Calculated properties

formula  symmetry  case  theory  remark  result  experimental value
Be2Zn3Se5  R3m  (11-20) surface, 5.8 Å film  vdW-DF2  -  ionisation energy 6.13 eV  -
FeSeS  P21/c  (010) surface, 11.0 Å film  r²SCAN  -  ionisation energy 5.13 eV  -
ThCr2Si2-type BaRu2As2(101) slab  -  film thickness 11.8 Å  GGA-PBEsol  -  E_vac − EF 4.27 eV  -
chalcopyrite ZnGeAs2  I-42d  -  GW (G0W0 from HSE06)  -  calculated widest gap in the density of states around EF 1.242 eV; calculated occupied-unoccupied gap 1.242 eV  band gap = 1.15 eV (chalcopyrite, at Γ)
B2PSb(11-20) slab  No. 160  film thickness 6.9 Å  r²SCAN  -  specific surface energy 1.14 J/m^2  -
SnPO3F  No. 14  freestanding sheet, 1-layer-thick film  LDA  -  CBM depth below vacuum 3.18 eV  -
Mg4CuIn(010) slab  No. 15  film thickness 12.4 Å  HSE  -  density of electronic states g(E) within roughly 0.2 eV on either side of the Fermi level 0.357 states/eV per atom  -
CsSrBr3  No. 148  neutral Br monovacancy, 30-atom supercell, elemental reference states  r²SCAN  -  defect formation energy 4.44 eV  -
FePd9Sn2  No. 123  neutral H at an interstitial site, periodic cell with 24 atoms  GGA-PBEsol  -  max. displacement of host atoms 0.040 Å  -
TaFeSi  Pnma  (100) surface, 6.1 Å film  LDA  doubtful: the result may owe much to the strain of another method's geometry  net magnetic moment μ 0.27 μ_B/atom  -
NiAuSnSb(11-20) slab  No. 156  film thickness 8.2 Å  HISS+SOC  -  E_vac − EF 4.84 eV  -
RuCoGaSi  No. 216  neutral Ga antisite on the Co site, 32-atom supercell, elemental reference states  HSE  doubtful: it includes the strain energy of another functional's geometry  defect formation energy 3.20 eV  -
FePd2Au(110) slab  No. 123  film thickness 7.8 Å  rMS-RPBEl  -  net magnetic moment μ 0.96 μ_B/atom  -
Nb4IrPd3Si4  No. 6  neutral Si monovacancy (site 4 of 4), 24-atom supercell, elemental reference states  mBEEF  doubtful: it includes the strain energy of another functional's geometry  defect formation energy 3.10 eV  -
Li2MgI4  No. 65  -  r²SCAN+rVV10  -  calculated widest gap in the density of states around EF 3.951 eV; calculated occupied-unoccupied gap 3.951 eV  -
Fr4ClBr3  Pm-3m  S substituting for Br, 1 in 12  r²SCAN+D3(BJ)-ATM  -  total magnetic moment per cell 1 μ_B; maximum site-projected spin moment 0.891 μ_B  -
Fe3Co2Ni7  C2  (001) surface, 6.0 Å film  r²SCAN  doubtful  spin polarization near the Fermi level -80.62 %  -
ordered AlTe0.75S0.25  No. 221  -  PET-OMat-S (machine-learned potential)  -  G_Hill 24.82 GPa; polycrystalline Young's modulus (Hill) 63.33 GPa; maximum phonon frequency at Γ (simulation cell) 216.8 cm-1; Poisson's ratio (Voigt–Reuss–Hill average) 0.276; polycrystalline longitudinal elastic wave velocity vl 4.181 km/s; transverse sound velocity vt of the polycrystalline aggregate 2.325 km/s  -
CrRh3  No. 221  Cd dopant on a Cr site, substitution level 1/8  SevenNet-0 (machine-learned potential)  -  substitution energy E_sub 0.51 eV  -
L12 PtNi3  No. 221  -  mBEEF  -  density of electronic states g(E) within roughly 0.4 eV on either side of the Fermi level 1.067 states/eV per atom; spin polarization near the Fermi level -69.07 %; maximum site-projected spin moment 0.887 μ_B  -
ScNiZn4  Pmma  Hf substituting for Sc, 1 in 4  r²SCAN+rVV10  -  substitution energy E_sub 0.44 eV  -
Au5In  No. 123  Ag dopant on an Au site (next to 9 Au and 1 In), substitution level 1/20  mBEEF  -  density of electronic states g(E) within roughly 0.4 eV on either side of the Fermi level 0.322 states/eV per atom  -
Pd3NiSe6  No. 146  Br dopant on a Se site (site 1 of 2), substitution level 1/24  HSE12s  doubtful  density of electronic states g(E) within roughly 0.4 eV on either side of the Fermi level 0.357 states/eV per atom  -
Na3Sr3Sb2Bi  P-62m  -  PET-OMat-S (machine-learned potential)  -  V/N 33.0 Å^3/atom  -
sudovikovite (PtSe2)  -  Ga dopant on a Pt site, substitution level 1/9  r²SCAN+D3(BJ)  -  substitution energy E_sub -0.07 eV  -
ScRuGa3  No. 221  Zn dopant on a Ga site (14-fold site), substitution level 1/18  PBEsol+DMFT  -  largest long-lived d-shell local moment in the paramagnetic state 0.079 μ_B; largest instantaneous d-electron local moment 1.458 μ_B  -
Li2TlCl3  -  (010)-oriented slab, ca. 8 Å thick, in the ordered crystal's own setting, outermost Tl sites occupied by Cs  HSE  -  ionisation energy 6.42 eV  -
TaOI2  -  neutral Ta monovacancy in a sheet, periodic cell with 32 atoms  HISS  doubtful  calculated widest gap in the density of states around EF 0.626 eV; calculated occupied-unoccupied gap 0.626 eV  -
Mg2ZnN2  C2/m  (100) surface, 4.6 Å film  HSE  -  ionisation energy 4.33 eV  -
ordered Hf3In0.5Al0.5  No. 123  neutral Hf monovacancy (next to 8 Hf and 4 In), periodic cell with 32 atoms  GGA-PBEsol  -  density of electronic states g(E) within roughly 0.4 eV on either side of the Fermi level 0.858 states/eV per atom  -
Ca3YZr2N6  No. 12  -  r²SCAN+D3(BJ)  -  calculated band gap Eg 0.00 eV  -
NbW4Mo2(100) slab  No. 42  film thickness 7.9 Å  PET-OMAD-S (machine-learned potential)  -  specific surface energy 3.81 J/m^2  -